Mo6MgCd (P-4m2) (m/n superlattice, m = 2, n = 2) was studied in r²SCAN, where its density equals 9.217 g/cm³, its average nearest-neighbor distance ⟨d_NN⟩ equals 2.561 Å, its cell parameter a equals 5.033 Å, its cell parameter along the c axis equals 10.13 Å, its mean separation ⟨d⟩ between magnesium and its 12 closest neighbors equals 2.805 Å and its mean separation ⟨d⟩ between cadmium and its 12 closest neighbors equals 2.835 Å.
Within r²SCAN, W2Rh4CuNi (P4/mmm) (m/n superlattice, m = 1, n = 1) is found to have a density of 13.79 g/cm³, an average nearest-neighbor distance ⟨d_NN⟩ of 2.655 Å, a cell parameter a of 3.854 Å, a cell parameter along the c axis of 7.305 Å, a mean separation ⟨d⟩ between copper and its 12 closest neighbors of 2.679 Å and a mean separation ⟨d⟩ between nickel and its 12 closest neighbors of 2.678 Å.
Within r²SCAN, Nb2NiPt (P2/m) (m/n superlattice, m = 4, n = 4) is found to have a density of 11.99 g/cm³, an average nearest-neighbor distance ⟨d_NN⟩ of 2.679 Å, a cell parameter a of 4.934 Å, a unit-cell edge length b of 2.755 Å, a cell parameter along the c axis of 17.91 Å and an angle β between the conventional lattice vectors a and c of 90.18 deg.
chalcopyrite ZnSiSb2 was studied in HSE, where its density equals 5.081 g/cm³, its average nearest-neighbor distance ⟨d_NN⟩ equals 2.602 Å, its cell parameter a equals 6.075 Å, its cell parameter along the c axis equals 11.94 Å and its mean separation ⟨d⟩ between antimony and its 4 closest neighbors equals 2.615 Å.
Within GGA-PBEsol, ZnCoPd6 (P-3m1) (m/n superlattice, m = 2, n = 2) is found to have a density of 11.32 g/cm³, an average nearest-neighbor distance ⟨d_NN⟩ of 2.678 Å, a cell parameter a of 5.415 Å, a cell parameter along the c axis of 8.815 Å, a mean separation ⟨d⟩ between zinc and its 12 closest neighbors of 2.706 Å and a mean separation ⟨d⟩ between cobalt and its 12 closest neighbors of 2.693 Å.
NiIn2 (I4/mcm) was studied in r²SCAN, where its density equals 8.566 g/cm³, its average nearest-neighbor distance ⟨d_NN⟩ equals 2.703 Å, its cell parameter a equals 6.317 Å, its cell parameter along the c axis equals 5.603 Å and its mean separation ⟨d⟩ between nickel and its 10 closest neighbors equals 2.723 Å.
Within r²SCAN, BaLu2O2 (I4/mmm) is found to have a density of 6.313 g/cm³, an average nearest-neighbor distance ⟨d_NN⟩ of 2.545 Å, a cell parameter a of 3.919 Å, a cell parameter along the c axis of 17.78 Å and a mean separation ⟨d⟩ between lutetium and its 4 closest neighbors of 2.202 Å.
YScTa2Ir4Sb4 (P21) (2 + 2 superlattice) was studied in r²SCAN, where its density equals 11.58 g/cm³, its average nearest-neighbor distance ⟨d_NN⟩ equals 2.635 Å, its cell parameter a equals 8.918 Å, its unit-cell edge length b equals 6.303 Å, its cell parameter along the c axis equals 8.936 Å and its angle β between the conventional lattice vectors a and c equals 90.02 deg.